{"compound": "GaSrO3", "space_group": "Pm-3m", "method": "r²SCAN", "net transport spin polarization along the majority-spin direction [%]": -100, "minimum directional plasma frequency [eV]": 2.80, "largest principal plasma frequency [eV]": 2.80, "ρλ product [10⁻¹⁶ Ω m²]": 16.3, "resistivity–mean free path product along the most favorable axis [10⁻¹⁶ Ω m²]": 16.3, "ρ0λ along the worst transport axis [10⁻¹⁶ Ω m²]": 16.3}
{"compound": "HfScN2", "space_group": "R-3m", "method": "r²SCAN", "enthalpy of formation [eV atom⁻¹]": -2.11}